{"formula": "indium tin oxide In4Sn3O12", "sg": "P1", "case": "indium-site mercury (Hg_In) (site 3 of 4), 1 in 8", "xc": "TM", "net spin magnetic moment per cell [μB]": 1, "largest local magnetic moment (spin contribution) [μB]": 0.213}
{"formula": "intermetallic Y2ZnGa3", "sg": "P3m1", "case": "neutral yttrium vacancy defect (v_Y) (site 1 of 2), 24-atom cell", "xc": "DFT (r2SCAN)", "mean radial displacement of the defect's first coordination shell (positive outward) [angstrom]": -0.068, "largest displacement of a host atom [angstrom]": 0.320}
{"formula": "Y2Se3 (yttrium(III) selenide)", "sg": "Fddd", "case": "(001) face, 18.1 Å film", "xc": "PET-MAD-S 1.6 (machine-learned potential)", "γ_surf [J/m2]": 0.6}
{"formula": "titanium tin antimonide Ti6SnSb2", "sg": "P-62m", "case": "(10-10) face, 18.6 Å film", "xc": "hybrid DFT (HSE06)", "computed electronic band gap [eV]": 0.0}
{"formula": "ordered HgSe0.4Te0.6", "sg": "I-4m2", "xc": "PET-MAD-S 1.6 (machine-learned potential)", "G_VRH [GPa]": 10.99, "Hill Young's modulus E_H [GPa]": 30.27, "elastic stiffness coefficient c11 [GPa]": 61.22, "elastic stiffness coefficient c12 [GPa]": 24.01, "elastic stiffness coefficient c13 [GPa]": 37.51, "elastic stiffness coefficient c33 [GPa]": 47.91}
{"formula": "Hf3Ir3Co3AlIn2", "sg": "Imm2", "xc": "r²SCAN+rVV10", "electronic DOS in a window of about ±0.4 eV centered on the Fermi energy [states/eV per atom]": 0.296, "DOS spin polarization near E_F [%]": 69.93, "largest local magnetic moment (spin contribution) [μB]": 1.346}
{"formula": "calcium indium vanadium fluoride CaInVF6", "sg": "P312", "case": "neutral calcium self-interstitial (Ca_i), 27-atom cell", "xc": "hybrid DFT (HSE06)", "remark": "doubtful", "computed maximum gap around the Fermi energy [eV]": 2.040}
{"formula": "vanadium selenide VSe5", "case": "vanadium-site titanium (Ti_V) in a sheet, 1 in 6", "xc": "r²SCAN+D3(BJ)", "DOS spin polarization near E_F [%]": 31.27, "net spin magnetic moment per cell [μB]": 4.957, "largest local magnetic moment (spin contribution) [μB]": 1.307}
{"formula": "intermetallic Ba12Al2Zn", "sg": "I4/m", "xc": "DFT (r2SCAN)", "electronic DOS in a window of about ±0.4 eV centered on the Fermi energy [states/eV per atom]": 1.033, "Ba4Al–Ba4Zn mixing energy (I4/m endmembers as reference) [meV/atom]": -3.217}
{"formula": "ZnTiF6 (zinc hexafluorotitanate)", "sg": "P-31c", "case": "titanium-site hafnium (Hf_Ti), 1 in 6", "xc": "PBEsol+U", "computed maximum gap around the Fermi energy [eV]": 4.875, "computed electronic gap between occupied and empty levels [eV]": 4.875}
{"formula": "Zr2TiSi2", "sg": "P4/mbm", "xc": "hybrid DFT (HSE06)", "computed electronic band gap [eV]": 0.0}
{"formula": "sodium lithium tungsten oxide Na3LiWO5", "sg": "P-1", "case": "(100) face, 10.4 Å film", "xc": "N12-SX", "E_vac − E_CBM [eV]": 0.9}